Simulation summary

DFT-r2SCAN gives the neutral Va_Al defect (next to 10 Al and 2 Co) in Al₅Co [No. 10] (36-atom supercell, Al-rich conditions) (remark: doubtful: it includes the strain energy of another functional's geometry) an E_form of 0.93 eV.
MACE-MPA-0 (machine-learned potential) predicts that the neutral Va_N defect (next to 1 Al, 1 Mo and 4 W) in AlMo₂N₆W₃ [No. 8] (36-atom supercell, referenced to the pure elements) has an E_form of 1.43 eV.
MACE-MPA-0 (machine-learned potential) predicts that the neutral Inᵢ defect in Cd₂Ga₃InO₈ [No. 166] (28-atom supercell, referenced to the pure elements) has an E_form of 4.46 eV.
DFT-r2SCAN predicts that the neutral Va_Pt defect (next to 8 Al, 5 Pt and 1 Ru) in Al₅NiPt₂Ru₂ [No. 99] (40-atom supercell, referenced to the pure elements) (remark: doubtful: it includes the strain energy of another functional's geometry) has an E_form of 1.93 eV.
PET-OMat-S (machine-learned potential) predicts that a neutral Cu interstitial in SnC [R3m] (32-atom cell, C-rich) has an E_form of 2.27 eV.
DFT-r2SCAN gives a neutral Ge interstitial in SiGe [Pm] (32-atom cell, Si-rich) (remark: doubtful: it includes the strain energy of another functional's geometry) an E_form of 3.54 eV.
DFT-PBEsol gives a neutral Zr vacancy in A15 Zr3Au [Pm-3n] (32-atom cell, Zr-rich) an E_form of 2.41 eV.
DFT-r2SCAN gives a neutral P-on-Al antisite in Ga2AlP2As [P3m1] (24-atom cell, from the pure elements) (remark: doubtful) an E_form of 3.20 eV.
DFT-PBE predicts that the neutral Va_Hf defect (site 3 of 3) in C₄Hf₂NbTa [No. 12] (32-atom supercell, referenced to the pure elements) (remark: doubtful: it relaxed to a cell whose proportions differ from the given one's by over 8%) has an E_form of 6.33 eV.
DFT-PBE predicts that a neutral O interstitial in MgZn4O5 [Cm] (30-atom cell, from the pure elements) has an E_form of 1.65 eV.
DFT-PBEsol predicts that the neutral Al_Ga defect in Al₅GaN₆ [No. 156] (48-atom supercell, referenced to the pure elements) has an E_form of -1.80 eV.
PBEsol+D3 gives the neutral Va_Ga defect in AlGaIn₂O₆ [No. 146] (40-atom supercell, referenced to the pure elements) (remark: doubtful: it includes the strain energy of another functional's geometry) an E_form of 9.15 eV.
AM05 gives the neutral Cd_Te defect (next to 1 Cd and 3 Mg) in CdMgTe₂ [No. 160] (biaxial ε∥ = -2% in (0001) ({111} in cubic indices), 28 atoms/cell, μi from the pure elements) (remark: doubtful: it includes the strain energy of another functional's geometry) an E_form of 3.77 eV.
PET-OMat-S (machine-learned potential) predicts that the neutral Va_Bi defect in BiLiO₃ [No. 148] (40-atom supercell, referenced to the pure elements) has an E_form of 9.20 eV.
rSCAN predicts that the neutral Oᵢ defect in Mg₄O₈TiZr [No. 12] (28-atom supercell, referenced to the pure elements) (remark: doubtful: it includes the strain energy of another functional's geometry) has an E_form of 1.37 eV.
DFT-PBEsol gives the neutral Va_Ni defect (site 3 of 3) in Al₅Ni₃ [No. 123] (32-atom supercell, Al-rich conditions) an E_form of -0.12 eV.
DFT-PBEsol gives a neutral Mg vacancy (site 2 of 2) in Mg3Zn2O5 [R-3m] (40-atom cell, from the pure elements) an E_form of 7.78 eV.
DFT-r2SCAN predicts that the neutral Nᵢ defect in AlB2-type B₂V (24-atom supercell, B-rich conditions) has an E_form of 5.14 eV.
DFT-PBE gives the neutral Va_P defect (next to 6 Cr) in Cr₂P₃W [No. 187] (24-atom supercell, referenced to the pure elements) an E_form of 2.89 eV.
revPBE predicts that the neutral Va_O defect (site 2 of 9) in rhombohedral Ca₃O₅Si (27-atom supercell, referenced to the pure elements) (remark: doubtful: it includes the strain energy of another functional's geometry) has an E_form of 5.35 eV.
DFT-PBEsol predicts that a neutral Hf vacancy in Y2Hf2O7 [C2/m] (33-atom cell, from the pure elements) has an E_form of 17.23 eV.
MACE-MPA-0 (machine-learned potential) gives the neutral Te_Sb defect in SbTe₂ [No. 164] (27-atom supercell, Te-rich conditions) (remark: doubtful: it relaxed to a cell whose proportions differ from the given one's by over 8%) an E_form of -0.04 eV.
SevenNet-0 (machine-learned potential) gives the neutral Va_O defect in rock-salt OZn [No. 225] (54-atom supercell, O-rich conditions) an E_form of 4.49 eV.
DFT-PBEsol gives the neutral Va_Rh defect in LiRh [No. 187] (36-atom supercell, Li-rich conditions) an E_form of 1.66 eV.
PBE+D3(BJ) predicts that the neutral Va_Sb defect (site 1 of 3) in Bi₃Sb₃Se₂Te₄ [No. 156] (36-atom supercell, referenced to the pure elements) (remark: doubtful) has an E_form of 1.30 eV.
DFT-PBEsol gives a neutral Sb-on-Hf antisite in SrHfNi2Sb2 [R3m] (24-atom cell, from the pure elements) an E_form of 2.37 eV.
DFT-PBE predicts that a neutral C vacancy (site 7 of 7) in Sn2Si6C7Ge [P3m1] (48-atom cell, from the pure elements) (remark: doubtful: it includes the strain energy of another functional's geometry) has an E_form of 3.80 eV.
MACE-MPA-0 (machine-learned potential) gives a neutral Cd vacancy (site 2 of 2) in MgCd2ZnSe4 [I-4] (32-atom cell, from the pure elements) an E_form of 2.17 eV.
DFT-PBE predicts that a neutral Li vacancy in alpha-LiAlO2 [R-3m] (under -0.75% of biaxial strain in the (0001) plane ({111} on the underlying cubic axes), 28-atom cell, from the pure elements) (remark: doubtful: it includes the strain energy of another functional's geometry) has an E_form of 4.81 eV.
RPBE predicts that the neutral In_Al defect (site 1 of 2) in Al₃InP₄ [No. 121] (32-atom supercell, referenced to the pure elements) (remark: doubtful: it includes the strain energy of another functional's geometry) has an E_form of 1.18 eV.
MACE-MPA-0 (machine-learned potential) predicts that the neutral Mn_Ga defect in Ga₄Mn [No. 229] (30-atom supercell, Ga-rich conditions) has an E_form of 2.18 eV.
DFT-r2SCAN predicts that a neutral Hf vacancy in HfTiSi4 [P21/m] (24-atom cell, from the pure elements) (remark: doubtful: it includes the strain energy of another functional's geometry) has an E_form of 3.32 eV.